Computed values

According to revPBE, the (001) facet of As2HfNi4 (space group No. 136) (film thickness 5.6 Å) (remark: doubtful: it includes the strain energy of another functional's geometry) has a surface energy of 1.52 J/m².

At the r2SCAN meta-GGA level, the (110) surface of CrAu4 (space group I4/m) (4.6 Å film) shows a net moment of 0.83 μB per atom.

At the r2SCAN meta-GGA level, a sheet of PtPdSe2TeS shows a mean electron mass of 1.00 electron masses.

According to DFT-LDA, the (110) facet of zinc-blende InP (film thickness 8.2 Å) has a mean distance to the nearest neighbour of 2.500 Å, a distance between the film's outermost nuclei of 6.670 Å and a shortest distance between two atoms of 2.489 Å.

According to DFT-LDA, neutral V_Ca in CaO3Sr2 (space group No. 164) (-2.4% biaxial strain in the (0001) plane (cubic {111}), 24-atom supercell) has a net spin moment of the cell of 1.998 μB and a largest spin moment on one atom of 0.255 μB.

According to DFT (PBE), a (001) film of ZrTiO4 (about 8 Å thick ({001} on the underlying tetragonal axes), with S for the outermost O) has an electron affinity of 5.35 eV.

As measured, OSn (P4/nmm) has an electron affinity of 3.8 eV (printed film about 4 nm thick, UPS). According to vdW-DF-cx, an atomically thin sheet of alpha-OSn (space group No. 129) (3L) has an electron affinity of 3.92 eV.

According to DFT (PBEsol), NiPdSi4 (space group No. 166) has a density of states within about 0.4 eV of the Fermi level of 0.320 states/eV per atom.

At the DFT (PBE) level, the (100) facet of Pb4Se5Sn (space group No. 139) (film thickness 4.3 Å) shows an ionization potential of 4.70 eV.

At the DFT (PBE) level, AgBiCr2O8 (space group No. 82) shows a calculated band gap of 1.38 eV.

According to DFT (PBEsol), a (001)-oriented film of H2Sr (roughly 14 Å in thickness, outermost H sites occupied by F) has a height between the outermost atoms of 12.93 Å and a distance from a replaced site to the nearest atom of the rest of the film of 2.374 Å.

According to DFT (PBE), a (110)-oriented film of AsIn (roughly 13 Å in thickness, outermost As sites occupied by P) has an electron affinity of 4.49 eV.

According to DFT (PBEsol), the (0001) surface of SnGe (space group R-3m) (14.1 Å film, hydrogen-capped) (remark: doubtful) has a density of states within about 0.2 eV of the Fermi level of 0.025 states/eV per atom.

According to PBE+D3(BJ), Zn_Al in AlPS4 (space group No. 112) (1 of 4 replaced) (remark: doubtful: the moment doesn't fit the electron count, so bands are partly filled on this k-mesh) has a net spin moment of the cell of 0.848 μB and a largest spin moment on one atom of 0.065 μB.

Experiment gives AlN (P63mc) an ionisation energy of 9.5 eV (air-exposed epitaxial film, unchanged after sputter and anneal, synchrotron ARUPS). According to r2SCAN meta-GGA, the (110) facet of zinc-blende AlN (film thickness 7.7 Å) has an ionization potential of 5.71 eV.

At the HSE06@PBE level, an atomically thin sheet of ordered Sn0.5Ge0.5Sb2Te4 (space group No. 12) (2L) shows an ionization potential of 4.65 eV.